First-principles data

With RPBE, we obtain for O on N's site next to a vacancy of B in h-BN (space group P63/mmc) (at the measured lattice, charge -2, C2 symmetry) a ⟨d(O–B)⟩ over 2 B neighbors of the defect O of 1.382 Å.